Computed values

Mg diffusion along the Σ9 (221)[1-10] symmetric tilt grain boundary in fcc Al was studied in RPBE (remark: the same calculation in r2SCAN missed its lab check), where its Mg_Al–V_Al pair migration barrier along [11-4] equals 0.82 eV, its Em of the Mg interstitial/interstitialcy along [1-10] equals 0.44 eV and its Em of the Mg interstitial/interstitialcy along [11-4] equals 0.79 eV.